Calculated properties

Formula, Space group, System, Functional, Remark, Result
FeCo2Pt5, Cmmm, -, PBEsol+DMFT, -, largest local d moment surviving at long times in the paramagnet 2.742 μ_B; maximum short-time (τ = 0) d-shell moment 2.916 μ_B
C8H8OS2, P-1, ε_biax = +1% in the (001) plane, rVV10, -, strain-induced change in total energy 0.082 meV atom⁻¹; mean in-plane stress (negative in compression) 0.258 GPa
copper tin germanide (Cu8SnGe), P422, "+1% uniaxial deformation along [110], cell otherwise fixed", r2SCAN, -, mean nearest-neighbor separation 2.436 Å; d_min(Cu–first shell) 2.391 Å; maximum distance from Cu to its first-shell neighbors 2.767 Å
Y2Pt10Zn3Ga, Amm2, -, PET-OMat-S (machine-learned potential), -, lowest zone-centre optic mode frequency (negative when imaginary) 66.95 cm^-1
intermetallic ScV2Ga4, I4/mmm, P = 8 GPa, PET-OMat-S (machine-learned potential), -, cell volume per atom 15 A^3/atom
Y5ZrZn6, Immm, -, r2SCAN+D3(BJ), -, calculated electronic band gap 0.0 eV
SrCu2SiS4, I-42m, -, MACE-MPA-0 (machine-learned potential), doubtful: it relaxed to a cell whose proportions differ from the given one's by over 8%, G_VRH 14.65 GPa; Hill-averaged Young's modulus 40.29 GPa; Poisson's ratio (Voigt–Reuss–Hill average) 0.375; longitudinal wave velocity of the polycrystalline aggregate 4.424 km/s; transverse wave speed cT in a polycrystalline solid 1.979 km/s; θD from elastic constants 242.5 K
InGeS3, C2/m, -, r2SCAN+D3(BJ), -, cell volume per atom 23 A^3/atom